Compound & Space group & Functional & Result \\
\hline
La2MgPd4Zn3 & P-4m2 & r2SCAN & nearest neighbours (Pd–Zn) 2.53 Å; nearest neighbours (Mg–Pd) 2.65 Å; nearest neighbours (La–Zn) 3.24 Å \\
Hf2RhSi2 & P4/mbm & r2SCAN & nearest neighbours (Si–Si) 2.40 Å; nearest neighbours (Rh–Si) 2.43 Å; nearest neighbours (Hf–Si) 2.69 Å \\
NaHg6In & Cmmm & r2SCAN & nearest neighbours (Hg–Hg) 3.22 Å; nearest neighbours (Hg–In) 3.22 Å; nearest neighbours (Na–Hg) 3.24 Å \\
CuTiSnS$_4$ & Imma, No. 74 & r2SCAN & nearest neighbours (Cu–S) 2.30 Å; nearest neighbours (Ti–S) 2.44 Å; nearest neighbours (Sn–S) 2.60 Å \\
MgZr$_6$Zn & P4/mmm, No. 123 & r2SCAN & nearest neighbours (Zr–Zn) 3.07 Å; nearest neighbours (Zr–Zr) 3.07 Å; nearest neighbours (Mg–Zr) 3.12 Å \\
KLuNiO3 & Cmcm & r2SCAN+U & nearest neighbours (Ni–O) 1.91 Å; nearest neighbours (Lu–O) 2.23 Å; nearest neighbours (K–O) 2.82 Å \\
SrLa$_3$As$_4$ & P2/c, No. 13 & r2SCAN+rVV10 & nearest neighbours (La–As) 3.03 Å; nearest neighbours (Sr–As) 3.15 Å \\
Ba$_2$Mn$_2$F$_{11}$ & P3$_2$, No. 145 & r2SCAN+U & nearest neighbours (Mn–F) 1.77 Å; nearest neighbours (Ba–F) 2.53 Å \\
V$_4$W$_4$Mo & I4/mmm, No. 139 & r2SCAN & nearest neighbours (V–V) 2.63 Å; nearest neighbours (W–W) 2.65 Å; nearest neighbours (W–Mo) 2.69 Å \\
SrCu$_2$GaSi & Imm2, No. 44 & r2SCAN & nearest neighbours (Cu–Si) 2.41 Å; nearest neighbours (Cu–Ga) 2.48 Å; nearest neighbours (Sr–Cu) 3.18 Å \\
BaCaCuGe$_3$ & Fmmm, No. 69 & r2SCAN & nearest neighbours (Cu–Ge) 2.36 Å; nearest neighbours (Ca–Ge) 3.30 Å; nearest neighbours (Ba–Cu) 3.38 Å \\
Mg$_3$Ag$_4$Ga & Immm, No. 71 & r2SCAN & nearest neighbours (Mg–Ag) 2.86 Å; nearest neighbours (Mg–Ga) 2.88 Å \\
MgMnO$_2$ & Pmmn, No. 59 & r2SCAN+U & nearest neighbours (Mg–O) 2.10 Å; nearest neighbours (Mn–O) 2.17 Å \\
Ti5NbMn6 & Immm & r2SCAN & nearest neighbours (Ti–Mn) 2.58 Å; nearest neighbours (Nb–Mn) 2.61 Å \\
CaFe$_2$Cl$_8$ & C2/c, No. 15 & r2SCAN+U+rVV10 & nearest neighbours (Fe–Cl) 2.15 Å; nearest neighbours (Ca–Cl) 2.72 Å \\
FeRhGe & P4/nmm & r2SCAN & nearest neighbours (Rh–Ge) 2.42 Å; nearest neighbours (Fe–Fe) 2.52 Å \\
GaCrV$_2$O$_6$ & R3, No. 146 & r2SCAN+U & nearest neighbours (Ga–O) 1.92 Å; nearest neighbours (Cr–O) 1.97 Å; nearest neighbours (V–O) 1.97 Å \\
Ca$_3$Sn$_4$ & Immm, No. 71 & r2SCAN & nearest neighbours (Sn–Sn) 2.88 Å; nearest neighbours (Ca–Sn) 3.22 Å \\
Pt$_7$Ge$_2$B$_2$ & Cmmm, No. 65 & r2SCAN & nearest neighbours (Pt–B) 2.19 Å; nearest neighbours (Pt–Ge) 2.51 Å \\
CoCm$_2$(SO$_4$)$_2$(TeO$_3$)$_2$ & P$\bar{1}$, No. 2 & r2SCAN+U & nearest neighbours (S–O) 1.47 Å; nearest neighbours (Te–O) 1.88 Å; nearest neighbours (Co–O) 2.07 Å; nearest neighbours (Cm–O) 2.35 Å \\
Ca$_4$Ag$_2$ZnIn & R$\bar{3}$m, No. 166 & r2SCAN & nearest neighbours (Ca–Zn) 3.16 Å; nearest neighbours (Ca–Ag) 3.18 Å; nearest neighbours (Ca–In) 3.24 Å \\
TaNb$_4$Au & P2/m, No. 10 & r2SCAN & nearest neighbours (Au–Au) 2.75 Å; nearest neighbours (Nb–Nb) 2.75 Å; nearest neighbours (Ta–Ta) 2.75 Å \\
Ti$_4$NbAl$_3$ & P4/mmm, No. 123 & r2SCAN & nearest neighbours (Ti–Al) 2.77 Å; nearest neighbours (Ti–Nb) 2.77 Å \\
SrTaS$_3$ & Pnma, No. 62 & r2SCAN & nearest neighbours (Ta–S) 2.40 Å; nearest neighbours (Sr–S) 3.04 Å \\
LaTiAlGe$_2$ & I$\bar{4}$m2, No. 119 & r2SCAN & nearest neighbours (Al–Ge) 2.62 Å; nearest neighbours (Ti–Ge) 2.62 Å; nearest neighbours (La–Ge) 3.22 Å \\
Li$_2$Tl$_2$ThS$_4$ & C2/m, No. 12 & r2SCAN & nearest neighbours (Li–S) 2.44 Å; nearest neighbours (Th–S) 2.80 Å; nearest neighbours (Tl–S) 3.26 Å \\
KBiIn$_2$Cl$_6$ & R3, No. 146 & r2SCAN+rVV10 & nearest neighbours (Bi–Cl) 2.70 Å; nearest neighbours (K–Cl) 3.00 Å; nearest neighbours (In–Cl) 3.03 Å \\
SrAg$_2$NpBr$_8$ & P$\bar{1}$, No. 2 & r2SCAN+U & nearest neighbours (Ag–Br) 2.62 Å; nearest neighbours (Np–Br) 2.75 Å; nearest neighbours (Sr–Br) 3.01 Å \\
BaY$_5$Ag$_6$ & Cmmm, No. 65 & r2SCAN & nearest neighbours (Y–Ag) 3.04 Å; nearest neighbours (Ba–Ag) 3.33 Å \\
Cs2LiSbBr6 & Fm-3m & r2SCAN+rVV10 & nearest neighbours (Li–Br) 2.71 Å; nearest neighbours (Sb–Br) 2.79 Å; nearest neighbours (Cs–Br) 3.88 Å \\
CsAu$_2$As & Cmcm, No. 63 & r2SCAN+rVV10 & nearest neighbours (Au–As) 2.44 Å; nearest neighbours (Cs–Au) 3.60 Å \\
CrCo$_2$Zn & P4/mmm, No. 123 & r2SCAN & nearest neighbours (Cr–Co) 2.42 Å; nearest neighbours (Co–Zn) 2.52 Å \\